Simulation summary

| compound | symmetry | system | theory | remark | result |
|---|---|---|---|---|---|
| one nitrogen atom introduced into the amorphous Ir45Ta55 structure | - | in one cell, at the most stable site, with nearby atoms Ta 2.07, Ta 2.08, Ta 2.16, Ta 2.21, Ta 2.29, Ta 2.42 Å away, without zero-point energy | DFT (r2SCAN) | not checked against measurements; a learned potential made the glass | solution energy E_sol at the lowest-energy site (per atom, referenced to N2 gas) -2.13 eV |
| argutite (germanium dioxide) | - | Ni_Ge defect, charge -1, spin 1/2, about D2h symmetry, nucleus: Ge with 6 O at 1.81 to 1.92 Å, 3.43 Å from the atom with the most spin, mean of 4 alike | r2SCAN on HSE06 geometries | - | CQ(⁷³Ge) 29.1 MHz; site spin magnetisation (Voronoi-cell integration) 0.003 electrons |
| amorphous Ga-Zn oxide (Ga:Zn = 1:5) | - | O atom (bonded to 4 Zn; 3.17 Å from the defect) at an O vacancy holding one H (charge +1; as H on metal; the missing O was bonded to 4 Zn; nearest metals Zn at 1.6 Å, Zn at 2.0 Å, Zn at 2.1 Å, Zn at 2.9 Å and Zn at 3.5 Å) | HSE06 on r2SCAN geometries | such values missed their lab check; a learned potential made the glass | ¹⁷O C_Q -2.83 MHz |
| cubic diamond (carbon) | - | (Mg_C–C_i) defect complex, charge -1, spin 1/2, about Cs symmetry | r2SCAN on HSE06 geometries | - | combined contribution of all carbon atoms to the net spin magnetisation 1.00 electrons; combined contribution of all magnesium atoms to the net spin magnetisation 0.00 electrons |
| the reaction HCOOH* → HCOO* + H* on Rh(211) precovered with 1.7 acac per nm² | - | 1.78 nm² cell, acac: acetylacetonate | RPBE//rev-vdW-DF2 | - | activation energy from the adsorbed reactant 0.29 eV; reverse Ea relative to isolated adsorbed products 1.16 eV |
| MoCl5 adsorbed on amorphous HfO2 with 6.7 F per nm² | - | coverage 0.84 per nm², intact | RPBE-D3//r2SCAN+rVV10 | not checked against measurements; partly dissociated, with a bond stretched by over 18%; one small patch, and a learned potential made the glass; the surface is metastable, as it has a lower form; a bond of the surface opens | Ead (negative values indicate attraction to the surface) -1.23 eV |
| amorphous In-Ga oxide (In:Ga = 1:2) | - | O atom (bonded to 1 In and 2 Ga; 3.38 Å from the defect) at an O vacancy (charge 0; the missing O was bonded to 2 In and 1 Ga; nearest metals Ga at 1.4 Å, In at 2.1 Å, In at 2.5 Å, Ga at 2.9 Å and Ga at 3.3 Å) | HSE06 on r2SCAN geometries | such values missed their lab check; a learned potential made the glass; the sign means little, as η is near 1 | ¹⁷O C_Q 5.46 MHz |
| 2×1-reconstructed (100) face of silicon with one hydrogen atom chemisorbed on every dimer atom | - | gain peak (mostly the antisymmetric N-C stretch of CH2 bonded to C and N; the lower in wavenumber of 2 such) in the infrared difference spectrum (after less before, reacting groups only, field normal to the surface, 20 cm-1 line width) of the step Si-H* + Hf(NEt2)4 → Si-Hf(NEt2)3* + HNEt2, 1.2 nm² cell | r2SCAN+rVV10 | not checked against measurements; the product may have lower forms | gain in integrated IR intensity per cell, taken as that of one line of matching height 12 km/mol |
| SiF4 adsorbed on bare β-Ga2O3(010) | - | coverage 0.73 per nm², reacted: split into SiF3 (on Ga and O) and F (on Ga), 1 Si-F bond opened | rev-vdW-DF2//r2SCAN+rVV10 | not checked against measurements; the surface is metastable, as it has a lower form; other products may be lower | reactive adsorption energy from the gas (negative if exothermic) -2.14 eV |
| bare GaN(10-10) | - | Ru atom (in O4Ru; bonded to 4 O, and to N of the surface) of reacted RuO4 (split into O3Ru (on Ga and N) and O (on Ga)), coverage 1.01 per nm² | r2SCAN on r2SCAN+rVV10 geometries | other products may be lower; less sure, as electrons probably drifted into a level that the hole pulls down | Bader charge of Ru with the core hole (hole charge included) 1.38 e; core-hole-induced increase in the adsorbate's Bader electron count (overestimates CT) 0.86 |
| the aqueous cleavage of the Hf-N bond of Hf(OH)3-NHHf(OH)3 (a cluster model of the oxidised surface of a nitride of Hf) by OH⁻ | - | 3 further explicit waters, etchant at 1 mol/L, hydrolysis | ωB97M-V/C-PCM//B3LYP-D4 | this method missed its lab check; the change with temperature is unreliable; the metal has fewer neighbors than in many solids, so may react far more easily than its film; the metal may hold too few waters; ωB97M-V's barriers on metals are below measured ones; forms with a further bridge, which can be much lower, were left out | per-bond log10 TST rate (rate in s⁻¹) for 1 M etchant at T = 80 °C 2.9 |
| Ru(cymene) adsorbed on Ru(10-15) precovered with 8.9 O per nm² | - | 1.69 nm² cell, cymene: p-cymene | RPBE//rev-vdW-DF2 | the same calculation in rev-vdW-DF2 missed its lab check on clean surfaces; the layer has a lower arrangement that the search missed; the search may have missed a lower arrangement of the layer | formation energy referenced to solid Ru and gas-phase CH4 and H2 9.64 eV |
| gas-phase protolysis Ti(CH3)2Cp2 + HCl → Ti(CH3)2CpCl + CpH | - | - | ωB97M-V//ωB97X-D3(BJ) | this method missed its lab check on transition metals' reaction enthalpies | ΔH of reaction at 298 K -22.1 kJ mol⁻¹; Gibbs free energy of reaction at 100 °C and 1 bar -45.4 kJ mol⁻¹; Gibbs free energy of reaction at 200 °C and 1 bar -51.6 kJ mol⁻¹; Gibbs free energy of reaction at 300 °C and 1 bar -57.6 kJ mol⁻¹; Gibbs free energy of reaction at 400 °C and 1 bar -63.5 kJ mol⁻¹ |
| transition state for the gas-phase protolysis reaction Ga(C2H5)(OH)2 + H2O → Ga(OH)3 + C2H6 | - | singlet path | ωB97X-D3(BJ) | - | H-C distance (forming bond) 1.44 Å; forming-bond H-C Mayer BO 0.40 |
| amorphous Ga-Zn oxide (Ga:Zn = 5:1) | - | O atom (bonded to 2 Ga and 1 Zn at 1.85 to 1.97 Å), defect-free, quenched sample 5 | HSE06 on r2SCAN geometries | such values missed their lab check; a learned potential made the glass | ¹⁷O C_Q 5.27 MHz |
| zinc-blende BP | F-43m | interstitial C, neutral, 1e20 defects/cm³ | r2SCAN + T-matrix and Boltzmann transport | this method missed its lab check | ⟨τph-def⁻¹⟩ at 1.5 THz 0.44 ns⁻¹; ⟨τph-def⁻¹⟩ at 2 THz 1.6 ns⁻¹; ⟨τph-def⁻¹⟩ at 3 THz 12 ns⁻¹; ⟨τph-def⁻¹⟩ at 4 THz 83 ns⁻¹; ⟨τph-def⁻¹⟩ at 6 THz 230 ns⁻¹; ⟨τph-def⁻¹⟩ at 8 THz 130 ns⁻¹ |
| clean Au(111) | - | band of the antisymmetric Si-C stretch of CH3 bonded to Si (mixed with the rock of CH3 bonded to Si; one mode per cell) at the reacting site after the step SiMe3(NMe2) → SiMe3* + NMe2*, 1.2 nm² cell | r2SCAN+rVV10 | such values missed their lab check in r2SCAN+rVV10; the real surface's full reconstruction is left out; the product may have lower forms | band position (harmonic approximation) 675 cm^-1; harmonic frequency with H replaced by D 532 cm^-1 |
| first intermediate of aqueous H2O2-driven oxidation of the Al-As bond of Al(OH)2(H2O)-AsH2, an AlAs cluster model | - | 3 further explicit waters, etchant at 1 mol/L, multistep oxidation; at this point: with the bond whole and a new group other than water on the metal | ωB97M-V/SMD//B3LYP-D4 | - | Wiberg bond index (WBI) for the Al-As bond to the departing group 0.78; IAO charge on the central Al atom 1.26 e; IAO-derived partial atomic charge on the As being displaced -0.34 e |
| TS of the oxidative addition RhCl(PF3)(g) + PH3(g) → RhH(PH2)Cl(PF3)(g) | - | triplet path | ωB97X-D3(BJ) | - | abs(ν_imag) 290 cm^-1; Hirshfeld group charge Q of the atoms originating from the first reactant -0.09 e; sum of atomic spin populations over the first reactant 1.31 |
| α-quartz SiO2 | P3221 | Hg on Si's site, charge -1, spin 1/2, about C2 symmetry, nucleus: Hg with 4 O at 1.98 to 2.20 Å, part of the defect and with the most spin | hybrid DFT (HSE06) | the isotropic part lacks core polarization | Hg-199 hyperfine principal value with the smallest modulus -4.06 MHz; ¹⁹⁹Hg principal hyperfine constant A2 (middle in magnitude) -68.8 MHz; principal ¹⁹⁹Hg hyperfine coupling largest in magnitude 278 MHz |
| hydrogen-covered (100) face of Si0.5Ge0.5 (2×1 phase, one H bound to each dimer atom) | - | band of the bend of GeH bonded to Ge and two Si (2 modes per cell) at the reacting site before the step Si-H* + Hf(NEtMe)4 → Si-Hf(NEtMe)3* + HNEtMe, 1.2 nm² cell | r2SCAN+rVV10 | one random arrangement of the alloy | lowest harmonic normal-mode frequency within the band 555 cm^-1; harmonic wavenumber of the highest mode in the band 564 cm^-1 |
| rutile tin dioxide | P42/mnm | Cr_Sn defect, charge +2, spin 1, about C2v symmetry, nucleus: Cr with 6 O at 1.67 to 2.26 Å, part of the defect and with the most spin | r2SCAN on HSE06 geometries | transition-metal guests' couplings missed their lab check; the orbital term is left out, and may be large; in a test radical the isotropic part was over 25% off the all-electron value | axial part (A∥ − A_iso)/2 of the ⁵³Cr hyperfine tensor 12.3 MHz |
| reaction HI* → H* + I* on Al/Ni-terminated NiAl(110) precovered with 7.5 I per nm² | - | 0.94 nm² cell | harmonic transition-state theory on rev-vdW-DF2 | this method missed its lab check on clean surfaces' barriers; the layer rearranges into a higher form than its reference, and a lower one may exist; the barrier may be too high, as the path starts above the reactants' lowest state | log₁₀(k_−1/s⁻¹), reverse step, per site with θ = 1 for each reacting adsorbate, T = 300 °C 7.6 |
| zinc oxide | P63mc | wurtzite structure, under a constant hydrostatic tension of 2 GPa, in shear on (0001) along [1-100], other stresses relaxed, stress and strain counted from the hydrostatic state | DFT (r2SCAN) | - | relative volume change at 21% shear strain -2.1 %; relative volume change at 24.5% shear strain -2.9 %; relative volume change at 28% shear strain -3.8 %; relative volume change at 31.5% shear strain -4.8 %; relative volume change at 33.3% shear strain -5.4 %; relative volume change at 35% shear strain -5.9 % |